Calculations on tetragonal InYN2 (P4/mmm) with GGA-PBEsol (remark: without LO-TO splitting) yield a highest zone-center phonon frequency of 446 cm-1. Calculations on trigonal W2SSeTe2 (P3m1) with rev-vdW-DF2 (remark: without LO-TO splitting) yield a highest zone-center phonon frequency of 382 cm-1. Calculations on rhombohedral Nb2RuZr2N5 (R3m) with PET-OMAD-S (machine-learned potential) (remark: without LO-TO splitting) yield a highest zone-center phonon frequency of 626 cm-1. Calculations on rhombohedral ordered Cd0.5Hg0.5S (R3m) with Stillinger-Weber (force field) (remark: without LO-TO splitting) yield a highest zone-center phonon frequency of 370 cm-1.